Calculated properties

[DFT-r2SCAN] Pt4Zr4Si3Ge in Pm: volume = 16.6 Å³/atom
[PET-MAD-S 1.6 (machine-learned potential)] AlMoTaTi in P4mm: volume = 16.4 Å³/atom
[DFT-PBEsol] La3Pt3InSn2 in Amm2: volume = 23.1 Å³/atom
[DFT-r2SCAN] InScCs2O4 in P2/m: volume = 16.7 Å³/atom
[DFT-PBEsol] monoclinic aluminium niobate: volume = 11.8 Å³/atom
[BEEF-vdW] Sc4CSeS2 in I4/mmm: volume = 17.5 Å³/atom
[DFT (LDA)] Ga2TeS in P2/m: volume = 24.8 Å³/atom
[DFT-r2SCAN] Zr2Hf3CN4 in I4mm: volume = 12.0 Å³/atom
[DFT-PBEsol] Ba4H4Se4I3Br in Cm: volume = 33.0 Å³/atom
[MACE-MPA-0 (machine-learned potential)] Zr4P3O in Cmmm: volume = 16.8 Å³/atom
[MACE-MPA-0 (machine-learned potential)] LaCoBC in Cc: volume = 14.0 Å³/atom
[LAK] ZrAg3KSe4 in P-43m: volume = 32.0 Å³/atom
[EAM (force field)] CuAl5 in Pmmm: volume = 14.6 Å³/atom
[DFT-r2SCAN] SnNiHf4 in P4/mcc: volume = 20.1 Å³/atom
[PET-MAD-S 1.6 (machine-learned potential)] CuAg9 in P4/m: volume = 16.9 Å³/atom
[r2SCAN+D3(BJ)-ATM+SOC] InGaSTe in R3m: volume = 28.7 Å³/atom